Calculated properties

The Sc_Co defect in hcp Co (P63/mmc, no. 194) (1 out of 36) was studied in r2SCAN, where its electronic density of states near the Fermi level (within about 0.4 eV) equals 0.848 states/eV per atom, its spin polarisation near the Fermi level equals -66.90 %, its total spin moment m_s of the cell equals 59.56 μB and its maximum site-projected spin moment equals 1.882 μB. Within MVS, HfTi2Ru2NiGa2Al (Amm2, no. 38) is found to have an electronic density of states near the Fermi level (within about 0.4 eV) of 0.571 states/eV per atom. The V_Cr^0 defect (14-fold site) in Cr5Ir (P4/mmm, no. 123) (simulation box of 24 atoms) was studied in r2SCAN (remark: doubtful), where its electronic density of states near the Fermi level (within about 0.4 eV) equals 0.683 states/eV per atom, its spin polarisation near the Fermi level equals 78.15 %, its total spin moment m_s of the cell equals 6.607 μB and its maximum site-projected spin moment equals 2.779 μB. Within BEEF-vdW, the Au_Ni defect in Co5NiGe2Si4 (Pmm2, no. 25) (1 out of 4) is found to have an electronic density of states near the Fermi level (within about 0.4 eV) of 0.573 states/eV per atom, a spin polarisation near the Fermi level of -12.48 %, a total spin moment m_s of the cell of 7.443 μB and a maximum site-projected spin moment of 0.524 μB. Within r2SCAN, the V_In^0 defect (11-fold site) in Co2In3 (P-3m1, no. 164) (simulation box of 30 atoms) (remark: doubtful: the cells may differ in a second way, such as a distortion that only some of them made, so their differences needn't come from the stated change) is found to have an electronic density of states near the Fermi level (within about 0.4 eV) of 0.578 states/eV per atom, a spin polarisation near the Fermi level of -49.99 %, a total spin moment m_s of the cell of 16.37 μB and a maximum site-projected spin moment of 1.885 μB. The V_Ta^0 defect in Ta3In (Pm-3n, no. 223) (simulation box of 32 atoms) was studied in r2SCAN+SOC, where its electronic density of states near the Fermi level (within about 0.4 eV) equals 1.053 states/eV per atom. The Hf_Zr defect (next to 1 N and 3 O) in Zr8N2O3 (C2/m, no. 12) (1 out of 16) was studied in SOGGA, where its electronic density of states near the Fermi level (within about 0.4 eV) equals 0.456 states/eV per atom. The Pd_Ga defect in hexagonal GaTe (P63/mmc, no. 194) (1 out of 16) was studied in HSE06+D3(BJ), where its electronic density of states near the Fermi level (within about 0.4 eV) equals 0.091 states/eV per atom. Within HSE06, WRu2Ni2 (Fmm2, no. 42) is found to have an electronic density of states near the Fermi level (within about 0.4 eV) of 0.828 states/eV per atom. A neutral Ba interstitial in BaTi4S8 (R-3m) (26-atom cell) was studied in PBEsol, where its electronic density of states near the Fermi level (within about 0.4 eV) equals 0.530 states/eV per atom. Within LDA, CaZn2Al2 (I4/mmm, no. 139) is found to have an electronic density of states near the Fermi level (within about 0.4 eV) of 0.333 states/eV per atom, a shear modulus (VRH average) of 44.79 GPa, a polycrystalline Young's modulus (Hill) of 111.9 GPa, a Poisson's ratio (Hill) of 0.249, an isotropic aggregate V_P of 5.685 km/s and an aggregate shear-wave velocity V_S of 3.288 km/s. The Sr_i^0 defect in Sr4Bi2Sb (I-42d, no. 122) (simulation box of 28 atoms) was studied in HSE06, where its electronic density of states near the Fermi level (within about 0.4 eV) equals 0.450 states/eV per atom. Within AM05, the Cu_Pt^0 defect (site 2 of 4) in Pt9Cu2In (P4/mmm, no. 123) (simulation box of 24 atoms) is found to have an electronic density of states near the Fermi level (within about 0.4 eV) of 0.850 states/eV per atom. Within vdW-DF3-opt1, Sr3Cu4As4 (P-3m1) is found to have an electronic density of states near the Fermi level (within about 0.4 eV) of 0.373 states/eV per atom. Within HSE06, ordered SrMgSi0.5Ge0.5 (P4mm, no. 99) is found to have an electronic density of states near the Fermi level (within about 0.4 eV) of 0.058 states/eV per atom. Within HSE06, the V_Zr^0 defect in ZrNbNiP (P21/m, no. 11) (simulation box of 32 atoms) is found to have an electronic density of states near the Fermi level (within about 0.4 eV) of 0.541 states/eV per atom.